According to r2SCAN + harmonic transition-state theory, a-Al2O3/a-In3GaZn2O8 interface with a nearby oxygen vacancy (1.7 Å into the amorphous In3GaZn2O8 from interface 2, total charge 0, reaction: the O vacancy + H2 → 2 H on its cations) (remark: one path at one site in one model; an end point may not be fully relaxed; only H's modes are counted; no tunnelling; not checked against measurements) has a kf,H/kf,D at 125 °C of 3.9, a kf,H/kf,D at 400 °C of 2.7, a kH/kD for the reverse reaction at 125 °C of 2.4 and a kH/kD for the reverse reaction at 400 °C of 1.8.

According to r2SCAN + harmonic transition-state theory, a Si dangling bond (backed by two Si and one O) near the interface of HfO2/nitrided SiO2 on Si(001) (0.4 Å into the Si from interface 1, the upper (001) face of Si against SiO2, total charge 0, reaction: Si• + H2 → Si-H + H) (remark: one path at one site in one model; the released atom ends up bonded, not free; only H's modes are counted; no tunnelling; the same calculation in HSE06 missed its lab check) has a kf,H/kf,D at 125 °C of 4.7 and a kf,H/kf,D at 400 °C of 2.8.

At the r2SCAN + harmonic transition-state theory level, an O vacancy near the interface of amorphous Al2O3 on amorphous InGaZn4O7 (0.2 Å into the amorphous Al2O3 from interface 1, total charge 0, reaction: the O vacancy + H2 → 2 H on its cations) (remark: one path at one site in one model; only H's modes are counted; no tunnelling; not checked against measurements) shows a kf,H/kf,D at 125 °C of 2.5, a kf,H/kf,D at 400 °C of 2.1, a kH/kD for the reverse reaction at 125 °C of 1.5 and a kH/kD for the reverse reaction at 400 °C of 1.4.

According to r2SCAN + harmonic transition-state theory, trivalent Si (one dangling bond, neighbors Ge, O and Si) near the interface between SiO2 and (001)-oriented Si0.5Ge0.5 epitaxially strained to Si (0.7 Å into the Si0.5Ge0.5 from interface 2, total charge 0, reaction: Si-H → bare Si + H in a nearby bond) (remark: one path at one site in one model; only H's modes are counted; no tunnelling; the same calculation in HSE06 missed its lab check) has a kf,H/kf,D at 125 °C of 2.0, a kf,H/kf,D at 400 °C of 1.7, a kH/kD for the reverse reaction at 125 °C of 1.6 and a kH/kD for the reverse reaction at 400 °C of 1.5.

At the r2SCAN + harmonic transition-state theory level, an In dangling bond (backed by two As and two O) near the interface of Al2O3 on In-terminated InAs(001) (1.0 Å into the InAs from interface 1, the upper cation-terminated (001) face of InAs against Al2O3, total charge 0, reaction: In• + H2 → In-H + H) (remark: one path at one site in one model; the released atom ends up bonded, not free; may include a change elsewhere in the stack; a carrier stays in the bands, so the reacting atoms have another charge; only H's modes are counted; no tunnelling; not checked against measurements) shows a kf,H/kf,D at 125 °C of 4.6, a kf,H/kf,D at 400 °C of 2.9, a kH/kD for the reverse reaction at 125 °C of 3.0 and a kH/kD for the reverse reaction at 400 °C of 2.0.

According to r2SCAN + harmonic transition-state theory, an O vacancy near the interface of Hf0.5Zr0.5O2/SiO2 on the (001) surface of Si (0.1 Å into the amorphous SiO2 from interface 2, the first interface of SiO2 with Hf0.5Zr0.5O2, total charge +2, reaction: H in the O vacancy + H on a nearby anion → the vacancy + H2) (remark: one path at one site in one model; only H's modes are counted, with one too many at the saddle; no tunnelling; not checked against measurements) has a kf,H/kf,D at 125 °C of 1.9, a kf,H/kf,D at 400 °C of 1.4, a kH/kD for the reverse reaction at 125 °C of 1.1 and a kH/kD for the reverse reaction at 400 °C of 1.2.

At the r2SCAN + harmonic transition-state theory level, an O vacancy near the interface of amorphous Al2O3 on amorphous InGaZnO4 (5.1 Å into the amorphous Al2O3 from interface 2, total charge 0, reaction: the O vacancy + H2 → 2 H on its cations) (remark: one path at one site in one model; only H's modes are counted; no tunnelling; not checked against measurements) shows a kf,H/kf,D at 125 °C of 2.8, a kf,H/kf,D at 400 °C of 2.3, a kH/kD for the reverse reaction at 125 °C of 2.3 and a kH/kD for the reverse reaction at 400 °C of 1.8.

According to r2SCAN + harmonic transition-state theory, a-La2O3/a-SiO2 interface with a nearby oxygen vacancy (2.4 Å into the amorphous La2O3 from interface 1, total charge +1, reaction: H in the O vacancy → the vacancy + H on a nearby anion) (remark: one path at one site in one model; may include a change elsewhere in the stack; a lower spin state wasn't relaxed; only H's modes are counted; no tunnelling; not checked against measurements) has a kf,H/kf,D at 125 °C of 1.2, a kf,H/kf,D at 400 °C of 1.3, a kH/kD for the reverse reaction at 125 °C of 5.1 and a kH/kD for the reverse reaction at 400 °C of 2.7.